Computed values

Ti₂ZnAl (I4/mmm) by PBEsol → calculated VBM–CBM gap 0.00 eV
CsKSe (F-43m), on the lattice of CsKS by r2SCANh → calculated VBM–CBM gap 2.89 eV